1. Ca6Sc2N2Bi3Sb (C2): PET-OMat-S (machine-learned potential) heat of formation -1.08 eV atom⁻¹
2. NbW2Mo5 (I4/mmm): PBEsol theoretical band gap Eg 0.00 eV
3. Ni5SnAs2 (Immm): PET-OMat-S (machine-learned potential) lowest zone-centre optic mode frequency (negative when imaginary) 84.76 1/cm
4. La5RuSn2 (Pbam), (0 1 0) surface, t_film = 6.2 Å: r2SCAN+D3(BJ)+SOC (remark: doubtful: it includes the strain energy of another functional's geometry) surface energy γ 1.01 J/m²
5. FeGe2 (I4/mcm), (100) surface, 8.7 Å film: r²SCAN electron work function 4.87 eV
6. YPd2Sb (P63/mmc), neutral antimony monovacancy, 32-atom host supercell, chemical potentials taken from the elemental phases: HSE06 (remark: doubtful: it includes the strain energy of another functional's geometry) ΔEf 2.96 eV
7. Co2PdNi (I-4m2): BLYP net magnetic moment μ 1.13 μB per atom
8. Cs2ThH2S4 (P-1), (1 1 0) surface, t_film = 9.8 Å: r²SCAN E_vac − E_VBM 4.80 eV
9. Ti3AgAl4 (P2/m), neutral silver monovacancy, supercell size: 32 atoms: AM05 electronic density of states near the Fermi level (within about 0.4 eV) 0.774 states/eV per atom
10. Ba5O4 (I4/m): PBEsol heat of formation -2.26 eV atom⁻¹
11. Mg2HgZn5S8 (P3m1), neutral zinc monovacancy (site 3 of 5), 64-atom host supercell, chemical potentials taken from the elemental phases: LDA (remark: doubtful: it includes the strain energy of another functional's geometry) ΔEf 4.28 eV
12. PrRh2Si2 (I4/mmm), (1 0 0) surface, t_film = 6.1 Å: PBEsol+U+SOC electronic density of states near the Fermi level (within about 0.2 eV) 0.661 states/eV per atom, largest on-site spin moment 1.932 Bohr magnetons, maximum absolute local orbital moment 0.915 Bohr magnetons
13. MgIn2Se4 (I-42m): HSE06 unit-cell edge length a 5.821 Å, c 11.94 Å
14. Ga2Sn2Bi (I4/mmm), (1 0 1) surface, t_film = 7.5 Å: r2SCAN+rVV10 (remark: doubtful) electronic density of states near the Fermi level (within about 0.2 eV) 0.391 states/eV per atom
15. Co2Ag2Cu (R3m): EAM (force field) isotropic shear modulus μ (Hill approximation) 44.13 GPa, VRH-averaged elastic modulus E 120.0 GPa, C11 215.6 GPa, C12 110.5 GPa, C13 98.25 GPa, C33 234.1 GPa
16. InGa4As5 (I-4m2), (1 0 0) surface, t_film = 6.1 Å: HSE06 electron affinity χ 4.55 eV
17. Sn2PtS2Se4 (P3m1), neutral selenium monovacancy (site 3 of 4), supercell size: 63 atoms: HISS theoretical largest Eg near the Fermi energy 0.614 eV, theoretical E_LUMO − E_HOMO 0.614 eV
18. MnPtCuAl (F-43m), (1 1 0) surface, t_film = 8.5 Å: PBEsol surface energy γ 1.65 J/m²
19. rutile germanium dioxide (P42/mnm), rhodium replacing germanium, substituted fraction x = 1/16: r2SCAN0 theoretical E_LUMO − E_HOMO 3.024 eV, total spin moment ms of the cell 1 Bohr magnetons, largest on-site spin moment 0.645 Bohr magnetons
20. Ag2InGaSe2Te2 (C2), antimony replacing selenium, substituted fraction x = 1/8: PBEsol (remark: doubtful) total spin moment ms of the cell 0.125 Bohr magnetons, largest on-site spin moment 0.026 Bohr magnetons
21. MgHg2Se2S (P1): r²SCAN average volume per atom 27.2 Å³/atom
22. BaCa3Al8 (P3m1), hafnium replacing calcium (next to 12 Al, 3 Ba and 1 Ca), substituted fraction x = 1/9: r²SCAN electronic density of states near the Fermi level (within about 0.4 eV) 0.462 states/eV per atom
23. V3P (I-4), (1 1 0) surface, t_film = 13.1 Å: r²SCAN surface energy γ 2.22 J/m²
24. CrPd6Zn (Pmmm), platinum replacing palladium (next to 2 Cr, 8 Pd and 2 Zn), substituted fraction x = 1/24: MACE-MPA-0 (machine-learned potential) substitution energy -0.20 eV
25. WMoCuAl9 (P312), neutral antisite copper on the aluminum sublattice (site 1 of 4), 36-atom host supercell, chemical potentials taken from the elemental phases: HSE06 (remark: doubtful: it includes the strain energy of another functional's geometry) ΔEf 0.73 eV
26. TiNbW2Al12 (Pmmm), neutral antisite niobium on the tungsten sublattice, supercell size: 32 atoms: r2SCAN+SOC electronic density of states near the Fermi level (within about 0.4 eV) 0.230 states/eV per atom
27. Au3Ag4 (Immm): HSE06 theoretical band gap Eg 0.00 eV
28. TiW2Al5 (P4/mmm): HISS electronic density of states near the Fermi level (within about 0.4 eV) 0.376 states/eV per atom
29. HfSn2S2Se4 (C2/m), sheet, 1 layer: PET-OMat-S+D3(BJ) (machine-learned potential) cleavage energy Ecl 0.34 J/m²
30. Mg3Y3AuAgCu (P3), neutral boron in an interstitial position, supercell size: 27 atoms: r2SCAN+D3(BJ) electronic density of states near the Fermi level (within about 0.4 eV) 0.686 states/eV per atom
31. Ca4IrCu (C2/c): LDA (VWN) electronic density of states near the Fermi level (within about 0.4 eV) 0.538 states/eV per atom
32. La3Ta2N6, (101) slab, ~12 Å thick, outermost Ta replaced by Cr: HSE06 electronic density of states near the Fermi level (within about 0.2 eV) 0.109 states/eV per atom, spin polarisation near the Fermi level 70.48 %, largest on-site spin moment 2.038 Bohr magnetons